## LiBiSn3Te5 in R3m, rhombohedral
r2SCAN+rVV10 results
density: 6.46 g cm⁻³
decomposition energy (negative if stable): 11 meV per atom
energy of cohesion: 3.11 eV atom⁻¹

## (010) Sr2SiS4 surface in P21/m, monoclinic
r²SCAN results
E_surf: 0.38 J m-2

## As16S17 in P1
r2SCAN+rVV10 results
B0: 11 GPa

## wolframite-type indium tantalate
G0W0 with the Bethe-Salpeter equation (from r2SCAN) results
lowest zero-momentum exciton energy EX (G0W0/BSE): 5.26 eV
calculated electron–hole binding energy counted in the optical gap E_opt: 0.66 eV

## (112) TaIr2Zn surface in I4/mmm, tetragonal
r²SCAN results
remark: on (112), C next to Ta, H to Ir
dissociative chemisorption energy of CH4 with fragments on neighbouring sites at the r²SCAN level: -0.16 eV

## Hf2Zr2C3 in P4/mmm
r²SCAN results
calculated E_gap: 0.00 eV

## (100) Al3SeS3 surface in I-43m, cubic
RPBE results
DFT-RPBE adsorption energy E_ads of H: 0.03 eV
E_ads of OH (RPBE): -0.80 eV
H adsorption energy minus OH adsorption energy (RPBE): 0.83 eV

## HfTi2O6 in Pbcn, orthorhombic
r²SCAN results
magnetic moment: 0.00 μB/atom